bare (100) face of TiN, reaction [C4H9S]* + CCTBA → [C4H9S]Co2(CO)5(C6H10)* + CO (CCTBA = dicobalt hexacarbonyl tert-butylacetylene) at a full inhibitor layer of butanethiol (bound by BuSH → C4H9S* + ½ H2; 5.6 per nm²), less one molecule per cell,, supercell area of 1.78 nm²
functional: r2SCAN+rVV10
remark: not checked against measurements; a structure isn't fully relaxed; from a constrained structure, not a true saddle; the reference layer relaxed to a lower form
apparent barrier (transition state vs. separated reactants): 3.98 eV

amorphous HfO2 with 6.7 OH per nm², reaction O-H* + HfCp(OMe)3 → O-Hf(C5H5)(OMe)2* + MeOH (HfCp(OMe)3 = (cyclopentadienyl)trimethoxohafnium) at a full inhibitor layer of butanethiol (bound by BuSH + OH* → C4H9S* + H2O; 3.3 per nm²), 1.19 nm² cell
functional: r2SCAN+rVV10
remark: not checked against measurements; a surface atom is drawn up, over an unknown barrier; an unconfirmed saddle; one patch of a glass that a learned potential made
apparent barrier (transition state vs. separated reactants): 0.26 eV
activation barrier from the adsorbed state: 1.01 eV
E_TS(inhibited) − E_TS(uninhibited), each at its best site: 2.26 eV

non-crystalline SiO₂ with 4.1 surface OH groups per square nanometer, reaction O-[C3H9Si]* + Ir(MeCp)(chd) → O-Ir(chd)* + [C3H9Si]MeCp (Ir(MeCp)(chd) = (1,3-cyclohexadiene)(methylcyclopentadienyl)iridium) at a full inhibitor layer of (dimethylamino)trimethylsilane (bound by SiMe3(NMe2) + H* → SiC3H9* + C2H7N; 2.8 per nm²), less one molecule per cell,, supercell area of 1.45 nm²
functional: r2SCAN+rVV10
remark: not checked against measurements; from a constrained structure, not a true saddle; one patch of a glass that a learned potential made; the slab has a lower form
apparent barrier (transition state vs. separated reactants): 2.72 eV
activation barrier from the adsorbed state: 3.43 eV

Ru(0001)-(2×2)-O (0.25 ML, hcp sites), reaction HfCp(NMe2)3 → Hf(NMe2)3* + C5H5* (HfCp(NMe2)3 = (cyclopentadienyl)tris(dimethylamido)hafnium), supercell area of 1.01 nm²
functional: RPBE//r2SCAN+rVV10
remark: r2SCAN+rVV10 missed its lab check on barriers; from a constrained structure, not a true saddle
apparent barrier (transition state vs. separated reactants): 2.34 eV

bare (110) face of tungsten, reaction SiH3(NiPr2) → SiH3* + NiPr2* (SiH3(NiPr2) = (diisopropylamino)silane) at a full inhibitor layer of aniline (bound by aniline → C6H6N* + ½ H2; 2.7 per nm²), supercell area of 1.48 nm²
functional: rev-vdW-DF2//r2SCAN+rVV10
remark: not checked against measurements; from a constrained structure, not a true saddle; the inhibitors move aside, over an unknown barrier
apparent barrier (transition state vs. separated reactants): 1.71 eV
activation barrier from the adsorbed state: 3.21 eV
E_TS(inhibited) − E_TS(uninhibited), each at its best site: 4.32 eV

Si(100)(2×1) saturated with one NH₂/H pair per dimer (all NH₂ on one side of the row), reaction N-H* + MoOCl4 → N-MoOCl3* + HCl, supercell area of 1.18 nm²
functional: HSE06-D3(BJ)//r2SCAN+rVV10
remark: r2SCAN+rVV10 missed its lab check on barriers; the path was followed in a higher electronic state
apparent barrier (transition state vs. separated reactants): -0.82 eV

bare (111) face of copper, reaction C4H9S* + H2 → Et2S + H* at a full inhibitor layer of diethyl sulfide (bound by Et2S → C4H9S* + ½ H2; 2.7 per nm²), supercell area of 1.48 nm²
functional: rev-vdW-DF2//r2SCAN+rVV10
remark: r2SCAN+rVV10 missed its lab check on layers' densities and losses
apparent barrier (transition state vs. separated reactants): 0.64 eV
highest barrier measured from an on-path minimum: 0.69 eV
ΔE_rxn (separated reactants → adsorbed products): -0.88 eV

non-crystalline Al₂O₃ with 7.2 surface OH groups per square nanometer, reaction [C8H19O3P]* + Mo(CO)6 → [C8H19O3P]Mo(CO)5* + CO at a full inhibitor layer of octylphosphonic acid (bound by OctPO3H2 → OctPO3H2*; 4.5 per nm²), supercell area of 1.11 nm²
functional: ωB97M-V//r2SCAN+rVV10
remark: not checked against measurements; from a constrained structure, not a true saddle; one patch of a glass that a learned potential made; the reference layer relaxed to a lower form; the slab has a lower form
apparent barrier (transition state vs. separated reactants): 4.32 eV
activation barrier from the adsorbed state: 4.89 eV